{"formula": "amorphous 3:2:1 indium-gallium-zinc oxide", "case": "O atom (neighbours Ga at 1.90 Å (which has 5 O), Zn at 1.99 Å (5 O), In at 2.10 Å (6 O); 2.47 Å from the defect) at an O vacancy (charge 0; the missing O was bonded to 1 In and 2 Ga; nearest metals Ga at 1.5 Å, Ga at 1.7 Å, In at 2.7 Å, Ga at 3.3 Å and Zn at 3.6 Å), spectral broadening 1 eV, measured ZnO peak used as the energy calibration standard", "xc": "r2SCAN with half a core hole", "remark": "such values missed their lab check; a learned potential made the glass", "O K-edge XANES onset energy at σ = 0.25 Mb [eV]": 531.47, "center of mass of the O K-edge XAS spectrum between 528 and 548 eV [eV]": 538.57, "O K-edge XANES peak energy (peak 1 of 3) [eV]": 534.5, "absorption peak position E_peak at the O K edge (peak 2 of 3) [eV]": 537.7, "photon energy at the 3rd of 3 O K-edge absorption maxima [eV]": 539.1}
{"formula": "cubic HfC", "sg": "No. 225", "case": "vacancy-mediated iron diffusion, substitutional on the C site, paired with V_C", "xc": "DFT-r2SCAN", "remark": "this method missed its lab check", "activation energy of diffusion at a fixed vacancy concentration [eV]": 2.70}
{"formula": "hexagonal AlTi₂C", "sg": "No. 194", "case": "Ge_Ti", "xc": "optB86b-vdW on r2SCAN geometries", "remark": "not checked against measurements", "solution energy of Ge relative to bulk Ge and bulk Ti [eV]": 3.63}
{"formula": "B3 AlP", "case": "Ru_Al, charge state +1, free-carrier scattering neglected", "xc": "r2SCAN + T-matrix and Boltzmann transport", "remark": "this method missed its lab check on dopants that give free carriers; the defect's scattering is probably a little low", "defect concentration for a 10% reduction in lattice thermal conductivity at room temperature [per cm³]": 6e+18, "defect concentration for a 50% reduction in lattice thermal conductivity at room temperature [per cm³]": 8.4e+19}